Within DFT (r2SCAN), La2Ni2Pt5In (P4/mbm) is found to have a plasma energy of 2.63 eV, an RMS Fermi velocity of 2.51 ×10⁵ m/s, a ρ0 × λ of 21.8 ×10⁻¹⁶ Ω m², a lowest plasma frequency ωp of 2.48 eV, an ωp,max of 2.90 eV and a resistivity–mean free path product along the best axis of 17.4 ×10⁻¹⁶ Ω m².
tetragonal Sr2MnCu3Ge4 (P-4m2, No. 115) was studied in DFT (r2SCAN), where its plasma energy equals 4.44 eV, its RMS Fermi velocity equals 6.74 ×10⁵ m/s, its ρ0 × λ equals 17.9 ×10⁻¹⁶ Ω m², its lowest plasma frequency ωp equals 1.05 eV, its ωp,max equals 5.39 eV and its resistivity–mean free path product along the best axis equals 12.3 ×10⁻¹⁶ Ω m².
Within DFT (r2SCAN), orthorhombic Sr2Pt3 (Cmce, No. 64) is found to have a plasma energy of 3.22 eV, an RMS Fermi velocity of 5.93 ×10⁵ m/s, a ρ0 × λ of 30.0 ×10⁻¹⁶ Ω m², a lowest plasma frequency ωp of 2.15 eV, an ωp,max of 4.07 eV and a resistivity–mean free path product along the best axis of 19.9 ×10⁻¹⁶ Ω m².
ZrCuIn (P63mc) was studied in DFT (r2SCAN), where its plasma energy equals 2.27 eV, its RMS Fermi velocity equals 3.77 ×10⁵ m/s, its ρ0 × λ equals 39.7 ×10⁻¹⁶ Ω m², its lowest plasma frequency ωp equals 1.84 eV, its ωp,max equals 2.46 eV and its resistivity–mean free path product along the best axis equals 35.0 ×10⁻¹⁶ Ω m².
Within DFT (r2SCAN), rhombohedral ScW2Fe9 (R-3m, No. 166) is found to have a plasma energy of 2.89 eV, an RMS Fermi velocity of 2.83 ×10⁵ m/s, a ρ0 × λ of 17.9 ×10⁻¹⁶ Ω m², a lowest plasma frequency ωp of 2.87 eV, an ωp,max of 2.93 eV and a resistivity–mean free path product along the best axis of 17.6 ×10⁻¹⁶ Ω m².
Within DFT (r2SCAN), rhombohedral Pu3Pd4 (R-3, No. 148) is found to have a plasma energy of 2.17 eV, an RMS Fermi velocity of 2.28 ×10⁵ m/s, a ρ0 × λ of 30.6 ×10⁻¹⁶ Ω m², a lowest plasma frequency ωp of 1.87 eV, an ωp,max of 2.68 eV and a resistivity–mean free path product along the best axis of 22.7 ×10⁻¹⁶ Ω m².
tetragonal PrPt2B2C (I4/mmm, No. 139) was studied in DFT (r2SCAN), where its plasma energy equals 5.18 eV, its RMS Fermi velocity equals 6.33 ×10⁵ m/s, its ρ0 × λ equals 12.5 ×10⁻¹⁶ Ω m², its lowest plasma frequency ωp equals 5.04 eV, its ωp,max equals 5.44 eV and its resistivity–mean free path product along the best axis equals 10.9 ×10⁻¹⁶ Ω m².
RuAlSi (P-1) was studied in DFT (r2SCAN), where its plasma energy equals 1.76 eV, its RMS Fermi velocity equals 4.03 ×10⁵ m/s, its ρ0 × λ equals 73.9 ×10⁻¹⁶ Ω m², its lowest plasma frequency ωp equals 1.51 eV, its ωp,max equals 1.98 eV and its resistivity–mean free path product along the best axis equals 64.0 ×10⁻¹⁶ Ω m².
Within DFT (r2SCAN), perovskite CaPdH3 is found to have a plasma energy of 5.74 eV, an RMS Fermi velocity of 10.1 ×10⁵ m/s and a ρ0 × λ of 15.1 ×10⁻¹⁶ Ω m².
AgNiSnS4 (Imma) was studied in DFT (r2SCAN), where its plasma energy equals 1.45 eV, its RMS Fermi velocity equals 2.46 ×10⁵ m/s, its ρ0 × λ equals 63.4 ×10⁻¹⁶ Ω m², its lowest plasma frequency ωp equals 1.25 eV, its ωp,max equals 1.61 eV and its resistivity–mean free path product along the best axis equals 56.2 ×10⁻¹⁶ Ω m².
Y3Pt3Zn (Cmcm) was studied in DFT (r2SCAN), where its plasma energy equals 3.41 eV, its RMS Fermi velocity equals 3.95 ×10⁵ m/s, its ρ0 × λ equals 18.8 ×10⁻¹⁶ Ω m², its lowest plasma frequency ωp equals 2.16 eV, its ωp,max equals 4.66 eV and its resistivity–mean free path product along the best axis equals 11.5 ×10⁻¹⁶ Ω m².
BaMg2Ge (P4/nmm) was studied in DFT (r2SCAN), where its plasma energy equals 2.58 eV, its RMS Fermi velocity equals 5.95 ×10⁵ m/s, its ρ0 × λ equals 46.5 ×10⁻¹⁶ Ω m², its lowest plasma frequency ωp equals 1.07 eV, its ωp,max equals 3.06 eV and its resistivity–mean free path product along the best axis equals 32.8 ×10⁻¹⁶ Ω m².
tetragonal Cs3Tl2Br7 (I4/mmm, No. 139) was studied in r2SCAN+rVV10, where its plasma energy equals 2.26 eV, its RMS Fermi velocity equals 6.58 ×10⁵ m/s, its ρ0 × λ equals 65.2 ×10⁻¹⁶ Ω m², its lowest plasma frequency ωp equals 0.06 eV, its ωp,max equals 2.76 eV and its resistivity–mean free path product along the best axis equals 43.5 ×10⁻¹⁶ Ω m².
hexagonal Ca2Pt6Ge3 (P-62m, No. 189) was studied in DFT (r2SCAN), where its plasma energy equals 3.33 eV, its RMS Fermi velocity equals 4.38 ×10⁵ m/s, its ρ0 × λ equals 21.0 ×10⁻¹⁶ Ω m², its lowest plasma frequency ωp equals 2.96 eV, its ωp,max equals 3.97 eV and its resistivity–mean free path product along the best axis equals 14.9 ×10⁻¹⁶ Ω m².
Within DFT (r2SCAN), SnIrO4 (Cmmm) is found to have a plasma energy of 0.98 eV, an RMS Fermi velocity of 1.88 ×10⁵ m/s, a ρ0 × λ of 103 ×10⁻¹⁶ Ω m², a lowest plasma frequency ωp of 0.61 eV, an ωp,max of 1.47 eV and a resistivity–mean free path product along the best axis of 50.7 ×10⁻¹⁶ Ω m².
tetragonal Ca2Mg5Zn2Al (P4/mbm, No. 127) was studied in DFT (r2SCAN), where its plasma energy equals 4.61 eV, its RMS Fermi velocity equals 6.10 ×10⁵ m/s, its ρ0 × λ equals 15.2 ×10⁻¹⁶ Ω m², its lowest plasma frequency ωp equals 4.27 eV, its ωp,max equals 5.23 eV and its resistivity–mean free path product along the best axis equals 12.6 ×10⁻¹⁶ Ω m².
trigonal ScCu2P2 (P-3m1, No. 164) was studied in DFT (r2SCAN), where its plasma energy equals 4.99 eV, its RMS Fermi velocity equals 6.03 ×10⁵ m/s, its ρ0 × λ equals 12.4 ×10⁻¹⁶ Ω m², its lowest plasma frequency ωp equals 4.86 eV, its ωp,max equals 5.05 eV and its resistivity–mean free path product along the best axis equals 12.3 ×10⁻¹⁶ Ω m².
tetragonal AcOsAl4Si2 (P4/mmm, No. 123) was studied in DFT (r2SCAN), where its plasma energy equals 3.51 eV, its RMS Fermi velocity equals 5.18 ×10⁵ m/s, its ρ0 × λ equals 22.2 ×10⁻¹⁶ Ω m², its lowest plasma frequency ωp equals 2.80 eV, its ωp,max equals 3.82 eV and its resistivity–mean free path product along the best axis equals 19.0 ×10⁻¹⁶ Ω m².
Within DFT (r2SCAN), monoclinic Sr2PtGaN (P21/m, No. 11) is found to have a plasma energy of 2.91 eV, an RMS Fermi velocity of 4.93 ×10⁵ m/s, a ρ0 × λ of 32.0 ×10⁻¹⁶ Ω m², a lowest plasma frequency ωp of 1.79 eV, an ωp,max of 4.21 eV and a resistivity–mean free path product along the best axis of 18.0 ×10⁻¹⁶ Ω m².
Within DFT (r2SCAN), orthorhombic CaNi2P4 (Fddd, No. 70) is found to have a plasma energy of 3.01 eV, an RMS Fermi velocity of 4.09 ×10⁵ m/s, a ρ0 × λ of 23.2 ×10⁻¹⁶ Ω m², a lowest plasma frequency ωp of 2.50 eV, an ωp,max of 3.47 eV and a resistivity–mean free path product along the best axis of 16.8 ×10⁻¹⁶ Ω m².
Within DFT (r2SCAN), Ti4C3 (C2/m) is found to have a plasma energy of 3.18 eV, an RMS Fermi velocity of 3.48 ×10⁵ m/s, a ρ0 × λ of 17.8 ×10⁻¹⁶ Ω m², a lowest plasma frequency ωp of 2.77 eV, an ωp,max of 3.57 eV and a resistivity–mean free path product along the best axis of 14.2 ×10⁻¹⁶ Ω m².
tetragonal ZrInSb (P4/nmm, No. 129) was studied in r2SCAN+rVV10, where its plasma energy equals 4.11 eV, its RMS Fermi velocity equals 6.21 ×10⁵ m/s, its ρ0 × λ equals 18.5 ×10⁻¹⁶ Ω m², its lowest plasma frequency ωp equals 3.33 eV, its ωp,max equals 4.46 eV and its resistivity–mean free path product along the best axis equals 15.9 ×10⁻¹⁶ Ω m².
Within DFT (r2SCAN), orthorhombic La2PdZn3 (Pmm2, No. 25) is found to have a plasma energy of 3.60 eV, an RMS Fermi velocity of 4.03 ×10⁵ m/s, a ρ0 × λ of 17.0 ×10⁻¹⁶ Ω m², a lowest plasma frequency ωp of 2.98 eV, an ωp,max of 3.96 eV and a resistivity–mean free path product along the best axis of 14.6 ×10⁻¹⁶ Ω m².
orthorhombic BaAg2ZnAl (Imm2, No. 44) was studied in DFT (r2SCAN), where its plasma energy equals 4.78 eV, its RMS Fermi velocity equals 6.59 ×10⁵ m/s, its ρ0 × λ equals 15.3 ×10⁻¹⁶ Ω m², its lowest plasma frequency ωp equals 3.48 eV, its ωp,max equals 5.57 eV and its resistivity–mean free path product along the best axis equals 11.6 ×10⁻¹⁶ Ω m².
Within DFT (r2SCAN), orthorhombic Ca3Ru2Zn9 (Immm, No. 71) is found to have a plasma energy of 3.24 eV, an RMS Fermi velocity of 4.36 ×10⁵ m/s, a ρ0 × λ of 22.2 ×10⁻¹⁶ Ω m², a lowest plasma frequency ωp of 1.81 eV, an ωp,max of 4.75 eV and a resistivity–mean free path product along the best axis of 10.9 ×10⁻¹⁶ Ω m².
Within r2SCAN+rVV10, monoclinic Ag2ScTe3 (C2/m, No. 12) is found to have a plasma energy of 2.38 eV, an RMS Fermi velocity of 3.84 ×10⁵ m/s, a ρ0 × λ of 34.4 ×10⁻¹⁶ Ω m², a lowest plasma frequency ωp of 1.67 eV, an ωp,max of 3.32 eV and a resistivity–mean free path product along the best axis of 17.9 ×10⁻¹⁶ Ω m².
Within DFT (r2SCAN), cubic Ni3AgO (Pm-3m, No. 221) is found to have a plasma energy of 3.13 eV, an RMS Fermi velocity of 2.95 ×10⁵ m/s and a ρ0 × λ of 15.6 ×10⁻¹⁶ Ω m².
TbCo2In (Pmma) was studied in DFT (r2SCAN), where its plasma energy equals 2.63 eV, its RMS Fermi velocity equals 2.94 ×10⁵ m/s, its ρ0 × λ equals 22.6 ×10⁻¹⁶ Ω m², its lowest plasma frequency ωp equals 1.54 eV, its ωp,max equals 3.38 eV and its resistivity–mean free path product along the best axis equals 15.2 ×10⁻¹⁶ Ω m².
rhombohedral Mg4Pt3Ag (R-3m, No. 166) was studied in DFT (r2SCAN), where its plasma energy equals 6.70 eV, its RMS Fermi velocity equals 9.52 ×10⁵ m/s, its ρ0 × λ equals 10.7 ×10⁻¹⁶ Ω m², its lowest plasma frequency ωp equals 6.63 eV, its ωp,max equals 6.74 eV and its resistivity–mean free path product along the best axis equals 10.6 ×10⁻¹⁶ Ω m².
Within DFT (r2SCAN), tetragonal SrCa2LaPt (P4/mmm, No. 123) is found to have a plasma energy of 2.69 eV, an RMS Fermi velocity of 4.40 ×10⁵ m/s, a ρ0 × λ of 30.2 ×10⁻¹⁶ Ω m², a lowest plasma frequency ωp of 2.36 eV, an ωp,max of 3.26 eV and a resistivity–mean free path product along the best axis of 20.6 ×10⁻¹⁶ Ω m².
Within DFT (r2SCAN), tetragonal Zn6Sb (P4/mmm, No. 123) is found to have a plasma energy of 8.29 eV, an RMS Fermi velocity of 12.1 ×10⁵ m/s, a ρ0 × λ of 9.22 ×10⁻¹⁶ Ω m², a lowest plasma frequency ωp of 8.13 eV, an ωp,max of 8.58 eV and a resistivity–mean free path product along the best axis of 8.48 ×10⁻¹⁶ Ω m².
Within DFT (r2SCAN), cubic ZrPdCuGa (F-43m, No. 216) is found to have a plasma energy of 3.90 eV, an RMS Fermi velocity of 5.19 ×10⁵ m/s and a ρ0 × λ of 17.3 ×10⁻¹⁶ Ω m².